Sr8Bi5Te (space group #82); r²SCAN+rVV10; N(E_F) including spin-orbit coupling: 0.38 per eV per atom
PbSn3Po4 (space group Cmmm); r²SCAN+rVV10; N(E_F) including spin-orbit coupling: 0.011 per eV per atom
ZrFeIrIn (space group #216); r2SCAN; N(E_F) including spin-orbit coupling: 0.37 per eV per atom
LiIrCl6 (space group #5); r²SCAN+rVV10; N(E_F) including spin-orbit coupling: 0.16 per eV per atom
Th3SnN3 (space group #12); r2SCAN; N(E_F) including spin-orbit coupling: 0.16 per eV per atom
Eu3PbN (space group #221); r²SCAN+rVV10; N(E_F) including spin-orbit coupling: 2.18 per eV per atom
Tl6MoBr12 (space group #2); r²SCAN+rVV10; N(E_F) including spin-orbit coupling: 0.23 per eV per atom
Ce2OsRhAs2O2 (space group #115); r2SCAN; N(E_F) including spin-orbit coupling: 0.49 per eV per atom